Calculated properties

La-Ce-Ni-Bi compound LaCeNi2Bi2 (space group #115) by PBEsol (remark: doubtful) => DOS within ~0.4 eV of EF 1.451 states/eV per atom, maximum atom-resolved spin moment 0.684 Bohr magnetons
Hf3Ni4As4 (hafnium nickel arsenide) (space group #1), Sn on the As site (Sn_{As}) (site 1 of 4), substituted fraction x = 1/12 by PBEsol => DOS within ~0.4 eV of EF 0.387 states/eV per atom
SrPdSn3 (space group I4mm) by BEEF-vdW => DOS within ~0.4 eV of EF 0.329 states/eV per atom
W2TiMoS8 (space group Pmm2), As substituting for S (next to 2 Mo and 1 W), 1 in 32 by r²SCAN+D3(BJ) => DOS within ~0.4 eV of EF 0.347 states/eV per atom